## tetragonal Al8Au4Y (space group I4/mmm, No. 139)
DFT-LDA results
N(E) within ~0.4 eV of EF: 0.353 states/eV per atom

## orthorhombic VNbP2 (space group Imm2, No. 44)
DFT (PBEsol) results
average volume per atom: 14.4 Å³ per atom

## trigonal ScInN2 (space group P3m1, No. 156), uniaxially strained by +2% along [1-100]
DFT-LDA results
electron effective mass: 0.21 m_e

## monoclinic SnTiZr2Te8 (space group P2/m, No. 10), uniaxially strained by +3% along [100]
PBE+D3(BJ) results
maximum distance from Te to its first-shell neighbors: 3.050 Å
average transverse strain: -0.497 %

## cubic GaAgK2Cl6 (space group Fm-3m, No. 225), (111)-plane biaxial strain: -1.5%
PET-OMAD-S (machine-learned potential) results
average volume per atom: 24.6 Å³ per atom

## hexagonal PbCd (space group P-6m2, No. 187)
PET-MAD-S 1.6 (machine-learned potential) results
average volume per atom: 27.5 Å³ per atom

## Mn6PbGe (space group P4/mmm)
DFT (PBE) results
remark: not the ground state
N(E) within ~0.2 eV of EF: 0.977 states/eV per atom
spin polarisation in the vicinity of the Fermi level: -28.89 %
maximum atom-resolved spin moment: 2.411 Bohr magnetons

## rhombohedral BiKO2 (space group R-3m, No. 166), at a pressure of 2.5 GPa
r2SCAN+D3(BJ) results
electron effective mass: 0.36 m_e